Simulation summary

Q: What does PBE+D3(BJ) give for cubic trilithium bismuthide ([111] axis strained uniaxially by -2.25%) (remark: without LO-TO splitting)?
A: The maximum zone-center phonon frequency (no LO-TO splitting) is 400 1/cm.

Q: What does SevenNet-0 (machine-learned potential) give for Al2YLaO6 [No. 121] ([100] axis strained by +1.6%, remaining dimensions unchanged)?
A: The strain-induced change in total energy is 2.528 meV atom⁻¹ and the σ (uniaxial, tension positive) is 4.633 GPa.

Q: What does r²SCAN give for InCuNi [No. 156] (P = 5 GPa)?
A: The density of states within about 0.4 eV of the Fermi energy is 0.464 states/eV per atom.

Q: What does GGA-PBEsol give for Na2HfMoO6 [R3]?
A: The E_f is -2.52 eV/atom.